Simulation summary

With OFR2, we obtain for LaY₂RhPd₂Al₃ in Amm2 a DOS within ~0.2 eV of E_F of 0.709 states/eV per atom. Calculations on RhIn₂ in Pnma with r2SCAN yield an E_form of -0.4 eV per atom. With PBEsol, we obtain for Cu₂InSn in Pmc2₁ a minimum optical phonon frequency ω_min at the Γ point (imaginary modes negative) of 58.32 cm^-1. Calculations on hexalithium uranate in R-3m (+3% biaxial strain in the (0001) plane, other dimensions held) with PBEsol+U+SOC yield a hole effective mass (harmonic mean over directions) of 2.548 m_0, an E_strained − E_unstrained of 12.38 meV atom⁻¹ and a half-trace of the in-plane stress tensor (compression negative) of 5.467 GPa. Calculations on Cu2TlAlSe4 in Ama2 with PBEsol yield an E_form of -0.4 eV per atom. With r2SCAN, we obtain for HgMg4S5 in I-4 (+3% uniaxial strain along [110]) a computed bandgap energy of 2.8 eV. With LDA, we obtain for VSnS₂Se₂ in Pm (+4.5% biaxial strain in the (100) plane) a DOS within ~0.2 eV of E_F of 0.614 states/eV per atom, a spin polarization near the Fermi level of 6.62 % and a highest spin magnetic moment among all atomic sites of 0.395 μ_B. With r2SCAN, we obtain for PdAu in Fd-3m a ρ of 15.51 g/cm3, a mean distance to the closest neighbouring atom of 2.843 Å and a unit-cell parameter a of 8.041 Å.